Calculated properties

RPBE ΔSCF on r²SCAN+rVV10 geometries gives a Cl atom (bonded to Si, and to Ru of the surface; Cl-Si 2.20 Å, Cl-surface Ru 2.56 Å) of intact adsorbed Si2Cl6 on O(2×2)/Ru(0001) surface with hcp-site O at 1/4 ML coverage (coverage = 0.99/nm2) (remark: its lab check passed, but had no case like this; at best metastable, as a reacted form is lower) a Cl 2p3/2 binding energy (referenced to the Fermi level, calibrated to one measured line) of 199.03 eV.

HSE06-D3(BJ)//r²SCAN+rVV10 with a ωB97M-V cluster correction gives the etch step (*N)2(*NH)Si(OH) + H2O(g) → (*N)2Si(OH)2···*NH2 (H2O adding across the Si-N back bond (to *NH)) on (0001) face of beta-Si3N4 carrying 6.0 OH and 6.0 NH groups per square nanometer (1.50 nm² surface cell) (remark: not checked against measurements; the surface is metastable, as it has a lower form) an initial-state adsorption energy Ead (negative for binding) of -0.56 eV and an E_rxn (product minus isolated reactants) of 0.99 eV.